First-principles data

formula, symmetry, system, method, Ta off-centering distance d_off [angstrom]
3C-silicon carbide, "F-43m, no. 216", "Ta atom occupying a C lattice site (Ta_C), charge +3, Ta relaxed off the site, like an interstitial beside a vacancy", r2SCAN, 1.38
gallium nitride (GaN), -, "Ta atom occupying a Ga lattice site (Ta_Ga), charge +2", r2SCAN, 0.03
gallium arsenide (GaAs), -, "Ta atom occupying a Ga lattice site (Ta_Ga), neutral, 2 unpaired electrons", r2SCAN, 0.00
rutile tin dioxide, "P42/mnm, no. 136", "Ta atom occupying a Sn lattice site (Ta_Sn), charge +1", r2SCAN, 0.00
monoclinic gallium oxide, -, "Ta atom occupying a Ga lattice site (Ta_Ga), octahedral Ga site, charge +2", r2SCAN, 0.05
silicon (Si), -, "substitutional Ta atom (Ta_Si), charge +1, Ta relaxed off the site", r2SCAN, 0.81